Simulation summary

β-Si3N4 (space group P63/m), Mg on Si's site next to Ti on Si's site, charge -1, spin 1/2, about C1 symmetry, nucleus: Si with 4 N at 1.72 to 1.74 Å, 1.74 Å from the atom with the most spin, the higher in isotropic coupling's size of 2 such; PBEsol on HSE06 geometries; integrated spin magnetization in the atom's Voronoi volume 0.003 electrons
MgO (space group Fm-3m), Ga on Mg's site next to Sc on Mg's site, charge -1, spin 1/2, about C2v symmetry, nucleus: Sc with 6 O at 2.15 to 2.32 Å, part of the defect and with the most spin; PBEsol on HSE06 geometries (remark: not a gapped ground state in this method); integrated spin magnetization in the atom's Voronoi volume 0.480 electrons
monoclinic HfO2 (space group P21/c), Ir on Hf's site, charge -2, spin 1/2, about C1 symmetry, nucleus: Hf with 7 O at 2.05 to 2.27 Å and 1 Ir at 2.85 Å, 2.85 Å from the atom with the most spin; HSE (remark: this charge is never the stable one); integrated spin magnetization in the atom's Voronoi volume -0.005 electrons; d-projected spin magnetization within the atom's PAW sphere -0.003 electrons
cubic Y2O3 (space group Ia-3, No. 206), fluorine–fluorine complex (F(O)–F(O)), charge +1, spin 1/2, about C1 symmetry, nucleus: Y with 6 O at 2.28 to 2.33 Å, 3.89 Å from the atom with the most spin; PBEsol on HSE06 geometries (remark: this charge is never the stable one); integrated spin magnetization in the atom's Voronoi volume 0.092 electrons
β-SiC, substitutional beryllium impurity at the silicon site (Be(Si)), 3C polytype, charge 0, spin 1, about C2v symmetry, nucleus: C with 4 Si at 1.89 to 1.90 Å, 3.0 Å from the atom with the most spin, mean of 2 alike; r²SCAN on HSE06 geometries; integrated spin magnetization in the atom's Voronoi volume 0.051 electrons
bixbyite In2O3 (space group Ia-3), Ga on In's site next to Ga on In's site, charge +1, spin 1/2, on the In site with 6 O at a mean 2.18 Å and the In site with 6 O at a mean 2.19 Å, about C1 symmetry, nucleus: Ga with 5 O at 1.90 to 2.06 Å, part of the defect, 2.75 Å from the atom with the most spin; DD-PBE0 on HSE06 geometries; integrated spin magnetization in the atom's Voronoi volume -0.005 electrons
InP, vacancy–hydrogen complex (Vac(In)–H(i)), charge -1, spin 1/2, about Cs symmetry, nucleus: In with 4 P at 2.55 to 2.57 Å, 2.56 Å from the atom with the most spin; r²SCAN on HSE06 geometries; integrated spin magnetization in the atom's Voronoi volume -0.001 electrons
wurtzite GaN (space group P63mc), Si on Ga's site next to interstitial N, charge +1, spin 1/2, about Cs symmetry, nucleus: Ga with 4 N at 1.96 Å, 2.9 Å from the atom with the most spin; r²SCAN on HSE06 geometries; integrated spin magnetization in the atom's Voronoi volume 0.001 electrons
HfZrO4 (space group Pc, No. 7), carbon–nitrogen complex (C(O)–N(O)), polar orthorhombic phase, Hf and Zr in alternate (001) planes, charge 0, spin 1/2, on the O site with 2 Hf and 2 Zr at a mean 2.19 Å and the O site with 2 Hf and 2 Zr at a mean 2.19 Å, about C1 symmetry, nucleus: Hf with 6 O at 2.02 to 2.26 Å and 1 N at 2.56 Å, 3.6 Å from the atom with the most spin; r²SCAN on HSE06 geometries; integrated spin magnetization in the atom's Voronoi volume 0.023 electrons
diamond-cubic Ge (space group Fd-3m), Si on Ge's site next to interstitial H, at the measured lattice, charge 0, spin 1/2, about C3v symmetry, nucleus: Ge with 4 Ge at 2.44 to 2.45 Å, 7.66 Å from the atom with the most spin, mean of 3 alike; PBEsol on HSE06 geometries (remark: this charge is never the stable one; probably depends on the cell's size); integrated spin magnetization in the atom's Voronoi volume 0.007 electrons
Si, bismuth–carbon complex (Bi(Si)–C(Si)), charge 0, spin 1/2, about C3v symmetry, nucleus: Si with 4 Si at 2.35 to 2.36 Å, 5.6 Å from the atom with the most spin, mean of 3 alike; DD-PBE0 on HSE06 geometries; integrated spin magnetization in the atom's Voronoi volume 0.009 electrons
zinc-blende SiGe (space group F-43m), Hg on Si's site, an ordered alloy, charge +1, spin 3/2, about Td symmetry, nucleus: Si with 4 Ge at 2.40 Å, 6.8 Å from the atom with the most spin, mean of 12 alike, the higher in isotropic coupling's size of 2 such; r²SCAN on HSE06 geometries (remark: the ground state is unsure; probably depends on the cell's size; sensitive to the k-mesh); integrated spin magnetization in the atom's Voronoi volume 0.002 electrons
α-Al2O3 (space group R-3c, No. 167), calcium–copper complex (Ca(Al)–Cu(i)), charge +1, spin 1/2, about C1 symmetry, nucleus: Cu with 6 O at 1.86 to 2.03 Å and 2 Al at 2.23 to 2.27 Å, part of the defect and with the most spin; PBEsol on HSE06 geometries; integrated spin magnetization in the atom's Voronoi volume 0.563 electrons
Si2N2O (space group Cmc21), Mn on Si's site, charge -2, spin 5/2, about C1 symmetry, nucleus: Si with 1 O at 1.64 Å and 3 N at 1.64 to 1.75 Å, 3.0 Å from the atom with the most spin; PBEsol on HSE06 geometries; integrated spin magnetization in the atom's Voronoi volume 0.017 electrons
zircon-type ZrSiO4, vacancy–vacancy complex (Vac(O)–Vac(Si)), charge -3, spin 1/2, about Cs symmetry, nucleus: Zr with 7 O at 2.00 to 2.36 Å, 3.71 Å from the atom with the most spin; PBEsol on HSE06 geometries; integrated spin magnetization in the atom's Voronoi volume 0.204 electrons
monoclinic ZrO2, nitrogen–titanium complex (N(O)–Ti(Zr)), charge +2, spin 1/2, on the O site with 3 Zr at a mean 2.09 Å, about C1 symmetry, nucleus: Zr with 6 O at 2.05 to 2.27 Å and 1 N at 2.37 Å, 2.37 Å from the atom with the most spin; DD-PBE0 on HSE06 geometries; integrated spin magnetization in the atom's Voronoi volume -0.004 electrons
A-type La2O3, aluminum–yttrium complex (Al(La)–Y(La)), charge +1, spin 1/2, about C1 symmetry, nucleus: La with 7 O at 2.34 to 2.84 Å, 4.62 Å from the atom with the most spin; PBEsol on HSE06 geometries (remark: a lower, rearranged state exists); integrated spin magnetization in the atom's Voronoi volume 0.006 electrons
zinc-blende GaAs (space group F-43m), interstitial Ti, charge +1, spin 3/2, about Td symmetry, nucleus: Ga with 4 As at 2.45 to 2.46 Å, 6.21 Å from the atom with the most spin, mean of 12 alike; r²SCAN on HSE06 geometries; integrated spin magnetization in the atom's Voronoi volume 0.002 electrons
InGaZnO4 (space group P2/m, No. 10), hafnium–zinc complex (Hf(In)–Zn(Ga)), Ga and Zn ordered in rows, charge +1, spin 1/2, on the In site with 6 O at a mean 2.19 Å, about Cs symmetry, nucleus: Hf with 7 O at 2.08 to 2.33 Å, part of the defect, 6.18 Å from the atom with the most spin; DD-PBE0 on HSE06 geometries; integrated spin magnetization in the atom's Voronoi volume 0.000 electrons
C (space group Fd-3m, No. 227), titanium on a lattice site (Ti(C)), charge +1, spin 1/2, about C1 symmetry, nucleus: C with 3 C at 1.46 to 1.53 Å and 1 Ti at 1.81 Å, 1.81 Å from the atom with the most spin, the higher in isotropic coupling's size of 2 such; r²SCAN on HSE06 geometries; integrated spin magnetization in the atom's Voronoi volume 0.121 electrons
GaP, silicon–hydrogen complex (Si(Ga)–H(i)), charge +1, spin 1/2, about C3v symmetry, nucleus: Ga with 4 P at 2.34 to 2.37 Å, 6.49 Å from the atom with the most spin, mean of 3 alike; HSE (remark: this charge is never the stable one); integrated spin magnetization in the atom's Voronoi volume 0.013 electrons; spin-up minus spin-down s occupation in the atom's PAW sphere 0.003 electrons; integrated p spin density inside the atomic PAW sphere 0.006 electrons; d-projected spin magnetization within the atom's PAW sphere 0.003 electrons
alpha-quartz SiO2 (space group P3221), Al on Si's site next to Zr on Si's site, charge 0, spin 1/2, about C1 symmetry, nucleus: Si with 4 O at 1.60 to 1.62 Å, 3.46 Å from the atom with the most spin; PBEsol on HSE06 geometries (remark: HSE06, which gave the structure, may spread the hole too far); integrated spin magnetization in the atom's Voronoi volume 0.000 electrons
AlN, sulfur–zirconium complex (S(N)–Zr(Al)), charge -1, spin 1/2, about C1 symmetry, nucleus: Zr with 4 N at 2.13 to 2.50 Å and 1 S at 2.42 Å, part of the defect and with the most spin; r²SCAN on HSE06 geometries (remark: the ground state is unsure); integrated spin magnetization in the atom's Voronoi volume 0.486 electrons
rutile SnO2 (space group P42/mnm), Ta on Sn's site next to a vacancy of Sn, charge -2, spin 1/2, about C1 symmetry, nucleus: Sn with 6 O at 2.05 to 2.08 Å, 3.98 Å from the atom with the most spin; HSE; integrated spin magnetization in the atom's Voronoi volume 0.000 electrons